We ran SevenNet-0 (machine-learned potential) on Ni<sub>3</sub>PdSi<sub>4</sub> [Amm2] (+2% biaxial strain in the (100) plane) and found that its cell volume per atom is 12.4 Å^3/atom.
When B3P2Sb [Imm2] (at 4 GPa) is calculated with r²SCAN, the minimum optical phonon frequency ω<sub>min</sub> at the Γ point (imaginary modes negative) is 183.9 cm-1, the average κ<sub>L</sub> at 300 K is 163.8 W/m·K and the average κ<sub>L</sub> at 300 K (isotopically pure) is 183.8 W/m·K.